{"compound": "In2 Mg1 Sr8", "space_group": "No. 71", "method": "DFT (r2SCAN)", "Sr–Sr nearest-neighbor distance [Å]": 3.46, "Sr–In nearest-neighbor distance [Å]": 3.59, "Sr–Mg nearest-neighbor distance [Å]": 3.68}
{"compound": "K2Be2Si3O9", "space_group": "P21/c", "method": "r2SCAN shifted to the HSE06 gap", "direct absorption onset at α = 1 μm⁻¹ [eV]": 7.65, "calculated absorption onset energy minus bandgap [eV]": 0.99, "direct absorption onset at α = 10 μm⁻¹ [eV]": 8.65, "optical absorption coefficient for vertical transitions at a wavelength of 589 nm [per μm]": 0.00, "ideal solar conversion efficiency of a 0.5 micron thick PV cell without phonon-assisted absorption [%]": 0.0}
{"compound": "Nd3FeO6", "space_group": "Cmc21", "method": "r2SCAN+U shifted to the HSE06 gap", "long-wavelength index of refraction": 1.99, "ion-clamped dielectric constant": 3.96, "refractive index at 589 nm": 2.03, "zero-frequency electronic birefringence Δn(0)": 0.030, "Δn at 589 nm": 0.033, "Abbe number": 33}
{"compound": "Cl5 Np1 Rb1", "space_group": "No. 15", "system": "237Np Mössbauer effect", "method": "DFT (r2SCAN)", "Np Mössbauer shift δ (w.r.t. NpAl2) [mm/s]": -3}
{"compound": "Na2 Pu1 Se3", "space_group": "No. 12", "method": "r2SCAN+rVV10", "E_hull [meV atom⁻¹]": 0.0, "cohesive energy [eV atom⁻¹]": 3.88, "density [g/cm³]": 5.71, "formation enthalpy with spin-orbit coupling [eV atom⁻¹]": -1.550}
{"compound": "C18H17NO", "space_group": "No. 2", "method": "r2SCAN+rVV10", "m_e* (18° from [100]) [m0]": 1.1, "electron mass 18° off the ab-plane normal [m0]": 11, "conduction-band effective mass 2° off the ac-plane normal [m0]": 15}
{"compound": "O14 Tl3 V5", "space_group": "No. 157", "method": "r2SCAN shifted to the HSE06 gap", "direct absorption onset at α = 1 μm⁻¹ [eV]": 2.98, "calculated absorption onset energy minus bandgap [eV]": 0.05, "direct absorption onset at α = 10 μm⁻¹ [eV]": 3.36, "optical absorption coefficient for vertical transitions at a wavelength of 589 nm [per μm]": 0.00, "ideal solar conversion efficiency of a 0.5 micron thick PV cell without phonon-assisted absorption [%]": 4.8}
{"compound": "Br6 Rb1 Sc1 V1", "space_group": "No. 163", "method": "r2SCAN+U+rVV10", "atomic volume [Å3/atom]": 33.8}
{"compound": "Mg4FeO5", "space_group": "P-1", "method": "hybrid DFT (HSE06)", "calculated E_gap [eV]": 2.86}
{"compound": "Bi1 P3 Sc4", "space_group": "No. 194", "method": "DFT (r2SCAN)", "enthalpy of formation [eV atom⁻¹]": -1.48}
{"compound": "Ga3 Ru1 Tm1", "space_group": "No. 221", "method": "DFT (r2SCAN)", "remark": "metallic, and in good metals electrons carry most of the heat", "κ_e (Wiedemann–Franz, 300 K) [W/m·K]": 23, "B/G ratio": 1.92, "longitudinal acoustic velocity [km s⁻¹]": 4.76, "transverse wave speed c_T [km s⁻¹]": 2.64, "v_m [km s⁻¹]": 2.94, "Debye temperature [K]": 341, "glass limit of κ_lat [W/m·K]": 0.85}
{"compound": "Gd6 Mo1 O12", "space_group": "No. 148", "method": "DFT (r2SCAN)", "hole effective mass m_h* in the (001) plane [m0]": 4.6, "hole eff. mass (c direction) [m0]": 11}